Computed values

## ligand-exchange pathway from IrH(CO)₄ + AlCl₃ to IrCl(CO)₄ + AlHCl₂ in the gas phase
collision-limit rate theory on ωB97M-V//ωB97X-D3(BJ) results
remark: not checked against measurements; no saddle was found, and the real rate may be far lower; one step's saddle wasn't found in DFT
upper bound on log10(k$_∞$/cm³ molecule⁻¹ s⁻¹) at 100 °C: -30.0
upper bound on log10(k$_∞$/cm³ molecule⁻¹ s⁻¹) at 200 °C: -25.6
upper bound on log10(k$_∞$/cm³ molecule⁻¹ s⁻¹) at 300 °C: -22.7
upper bound on log10(k$_∞$/cm³ molecule⁻¹ s⁻¹) at 400 °C: -20.6

## insertion reaction HfCl$_4$ + SiCl$_2$ → Hf(SiCl$_3$)Cl$_3$ in the gas phase
collision-limit rate theory on CCSD(T)//ωB97X-D3(BJ) results
remark: the same calculation in ωB97M-V missed its lab check on rates; no saddle was found, and the real rate may be far lower; may be far slower at low pressure; the bond is only partly broken in the product
upper bound on log10(k$_∞$/cm³ molecule⁻¹ s⁻¹) at 100 °C: -9.9
upper bound on log10(k$_∞$/cm³ molecule⁻¹ s⁻¹) at 200 °C: -10.7
upper bound on log10(k$_∞$/cm³ molecule⁻¹ s⁻¹) at 300 °C: -11.3
upper bound on log10(k$_∞$/cm³ molecule⁻¹ s⁻¹) at 400 °C: -11.6

## gas-phase abstraction Al(CH3CH(CH3)O)(CH3)2 + OH → Al(CH3C(CH3)O)(CH3)2 + H2O
collision theory for hard spheres 5 Å across results
remark: not checked against measurements; no saddle was found, and the real rate may be far lower
upper bound on log10(k$_∞$/cm³ molecule⁻¹ s⁻¹) at 100 °C: -9.2
upper bound on log10(k$_∞$/cm³ molecule⁻¹ s⁻¹) at 200 °C: -9.2
upper bound on log10(k$_∞$/cm³ molecule⁻¹ s⁻¹) at 300 °C: -9.1
upper bound on log10(k$_∞$/cm³ molecule⁻¹ s⁻¹) at 400 °C: -9.1

## ligand-exchange pathway from NbF$_5$ + AlI$_3$ to NbF$_4$I + AlFI$_2$ in the gas phase
collision-limit rate theory on PW6B95-D3(BJ)//ωB97X-D3(BJ) results
remark: not checked against measurements; no saddle was found, and the real rate may be far lower
upper bound on log10(k$_∞$/cm³ molecule⁻¹ s⁻¹) at 100 °C: -9.9
upper bound on log10(k$_∞$/cm³ molecule⁻¹ s⁻¹) at 200 °C: -9.8
upper bound on log10(k$_∞$/cm³ molecule⁻¹ s⁻¹) at 300 °C: -9.7
upper bound on log10(k$_∞$/cm³ molecule⁻¹ s⁻¹) at 400 °C: -9.7

## gas-phase protolysis CuCl + (CH3)2NNH2 → Cu(CH3N(CH3)NH) + HCl
collision-limit rate theory on PBE0-D3(BJ)//ωB97X-D3(BJ) results
remark: the same calculation in ωB97M-V missed its lab check on rates; no saddle was found, and the real rate may be far lower; the pair may be trapped as a complex
upper bound on log10(k$_∞$/cm³ molecule⁻¹ s⁻¹) at 100 °C: -24.9
upper bound on log10(k$_∞$/cm³ molecule⁻¹ s⁻¹) at 200 °C: -21.7
upper bound on log10(k$_∞$/cm³ molecule⁻¹ s⁻¹) at 300 °C: -19.6
upper bound on log10(k$_∞$/cm³ molecule⁻¹ s⁻¹) at 400 °C: -18.1

## the gas-phase ligand exchange Ti(N(CH3)2)4 + AlH(CH3)2 → TiH(N(CH3)2)3 + Al(N(CH3)2)(CH3)2
collision-limit rate theory on r2SCAN-D4//ωB97X-D3(BJ) results
remark: not checked against measurements; no saddle was found, and the real rate may be far lower
upper bound on log10(k$_∞$/cm³ molecule⁻¹ s⁻¹) at 100 °C: -10.4
upper bound on log10(k$_∞$/cm³ molecule⁻¹ s⁻¹) at 200 °C: -10.2
upper bound on log10(k$_∞$/cm³ molecule⁻¹ s⁻¹) at 300 °C: -10.1
upper bound on log10(k$_∞$/cm³ molecule⁻¹ s⁻¹) at 400 °C: -9.9

## ligand-exchange pathway from AlF$_3$ + Al(CH$_3$)$_2$Cl to AlClF$_2$ + Al(CH$_3$)$_2$F in the gas phase
collision-limit rate theory on PBE0-D3(BJ)//ωB97X-D3(BJ) results
remark: not checked against measurements; no saddle was found, and the real rate may be far lower; the pair may be trapped as a complex
upper bound on log10(k$_∞$/cm³ molecule⁻¹ s⁻¹) at 100 °C: -9.6
upper bound on log10(k$_∞$/cm³ molecule⁻¹ s⁻¹) at 200 °C: -9.5
upper bound on log10(k$_∞$/cm³ molecule⁻¹ s⁻¹) at 300 °C: -9.5
upper bound on log10(k$_∞$/cm³ molecule⁻¹ s⁻¹) at 400 °C: -9.4

## insertion reaction Al(CH$_3$)$_3$ + SiH$_2$ → Al(SiH$_2$CH$_3$)(CH$_3$)$_2$ in the gas phase
collision theory for hard spheres 5 Å across results
remark: not checked against measurements; no saddle was found, and the real rate may be far lower; may be far slower at low pressure
upper bound on log10(k$_∞$/cm³ molecule⁻¹ s⁻¹) at 100 °C: -9.3
upper bound on log10(k$_∞$/cm³ molecule⁻¹ s⁻¹) at 200 °C: -9.3
upper bound on log10(k$_∞$/cm³ molecule⁻¹ s⁻¹) at 300 °C: -9.2
upper bound on log10(k$_∞$/cm³ molecule⁻¹ s⁻¹) at 400 °C: -9.2

## the gas-phase ligand exchange Al(CH3CH(CH3)O)(CH3)2 + AlH3 → AlH(CH3CH(CH3)O)(CH3) + AlH2(CH3)
collision-limit rate theory on PBE0-D3(BJ)//ωB97X-D3(BJ) results
remark: not checked against measurements; no saddle was found, and the real rate may be far lower; the pair may be trapped as a complex
upper bound on log10(k$_∞$/cm³ molecule⁻¹ s⁻¹) at 100 °C: -9.5
upper bound on log10(k$_∞$/cm³ molecule⁻¹ s⁻¹) at 200 °C: -9.4
upper bound on log10(k$_∞$/cm³ molecule⁻¹ s⁻¹) at 300 °C: -9.4
upper bound on log10(k$_∞$/cm³ molecule⁻¹ s⁻¹) at 400 °C: -9.3

## gas-phase ligand exchange Ti(N(CH3)2)2Cl2 + AlH3 → TiH(N(CH3)2)Cl2 + AlH2(N(CH3)2)
collision-limit rate theory on PW6B95-D3(BJ)//ωB97X-D3(BJ) results
remark: not checked against measurements; no saddle was found, and the real rate may be far lower; the pair may be trapped as a complex
upper bound on log10(k$_∞$/cm³ molecule⁻¹ s⁻¹) at 100 °C: -12.4
upper bound on log10(k$_∞$/cm³ molecule⁻¹ s⁻¹) at 200 °C: -11.4
upper bound on log10(k$_∞$/cm³ molecule⁻¹ s⁻¹) at 300 °C: -10.7
upper bound on log10(k$_∞$/cm³ molecule⁻¹ s⁻¹) at 400 °C: -10.3

## gas-phase conversion of CuI to Cu(CH$_3$O) via protonolysis by CH$_3$OH with release of HI
collision-limit rate theory on r2SCAN-D4//ωB97X-D3(BJ) results
remark: the same calculation in ωB97M-V missed its lab check on rates; no saddle was found, and the real rate may be far lower
upper bound on log10(k$_∞$/cm³ molecule⁻¹ s⁻¹) at 100 °C: -31.5
upper bound on log10(k$_∞$/cm³ molecule⁻¹ s⁻¹) at 200 °C: -26.8
upper bound on log10(k$_∞$/cm³ molecule⁻¹ s⁻¹) at 300 °C: -23.7
upper bound on log10(k$_∞$/cm³ molecule⁻¹ s⁻¹) at 400 °C: -21.5

## the gas-phase ligand exchange IrCl3 + BH3 → IrHCl2 + BH2Cl
collision theory for hard spheres 5 Å across results
remark: not checked against measurements; no saddle was found, and the real rate may be far lower; one step's saddle wasn't found in DFT
upper bound on log10(k$_∞$/cm³ molecule⁻¹ s⁻¹) at 100 °C: -9.2
upper bound on log10(k$_∞$/cm³ molecule⁻¹ s⁻¹) at 200 °C: -9.2
upper bound on log10(k$_∞$/cm³ molecule⁻¹ s⁻¹) at 300 °C: -9.1
upper bound on log10(k$_∞$/cm³ molecule⁻¹ s⁻¹) at 400 °C: -9.1

## the gas-phase protolysis Cu(dmap)2 + HCl → Cu(dmap)Cl + Hdmap, Hdmap: 1-dimethylamino-2-propanol, dmap: 1-dimethylamino-2-propoxide
collision theory for hard spheres 5 Å across results
remark: not checked against measurements; no saddle was found, and the real rate may be far lower
upper bound on log10(k$_∞$/cm³ molecule⁻¹ s⁻¹) at 100 °C: -9.4
upper bound on log10(k$_∞$/cm³ molecule⁻¹ s⁻¹) at 200 °C: -9.4
upper bound on log10(k$_∞$/cm³ molecule⁻¹ s⁻¹) at 300 °C: -9.3
upper bound on log10(k$_∞$/cm³ molecule⁻¹ s⁻¹) at 400 °C: -9.3

## ligand-exchange pathway from MoO₂I₂ + AlCl₃ to MoO₂ClI + AlCl₂I in the gas phase
collision-limit rate theory on ωB97M-V//ωB97X-D3(BJ) results
remark: not checked against measurements; no saddle was found, and the real rate may be far lower
upper bound on log10(k$_∞$/cm³ molecule⁻¹ s⁻¹) at 100 °C: -10.5
upper bound on log10(k$_∞$/cm³ molecule⁻¹ s⁻¹) at 200 °C: -10.2
upper bound on log10(k$_∞$/cm³ molecule⁻¹ s⁻¹) at 300 °C: -10.0
upper bound on log10(k$_∞$/cm³ molecule⁻¹ s⁻¹) at 400 °C: -9.9

## the gas-phase ligand exchange MoCl4 + BH3 → MoHCl3 + BH2Cl
collision-limit rate theory on ωB97M-V//ωB97X-D3(BJ) results
remark: not checked against measurements; no saddle was found, and the real rate may be far lower
upper bound on log10(k$_∞$/cm³ molecule⁻¹ s⁻¹) at 100 °C: -9.2
upper bound on log10(k$_∞$/cm³ molecule⁻¹ s⁻¹) at 200 °C: -9.2
upper bound on log10(k$_∞$/cm³ molecule⁻¹ s⁻¹) at 300 °C: -9.1
upper bound on log10(k$_∞$/cm³ molecule⁻¹ s⁻¹) at 400 °C: -9.1

## gas-phase reaction in which HI adds oxidatively to the acetylacetonato complex Ir(acac)(CO) to produce IrH(acac)I(CO), acac: acetylacetonate
collision theory for hard spheres 5 Å across results
remark: not checked against measurements; no saddle was found, and the real rate may be far lower; may be far slower at low pressure
upper bound on log10(k$_∞$/cm³ molecule⁻¹ s⁻¹) at 100 °C: -9.6
upper bound on log10(k$_∞$/cm³ molecule⁻¹ s⁻¹) at 200 °C: -9.6
upper bound on log10(k$_∞$/cm³ molecule⁻¹ s⁻¹) at 300 °C: -9.5
upper bound on log10(k$_∞$/cm³ molecule⁻¹ s⁻¹) at 400 °C: -9.5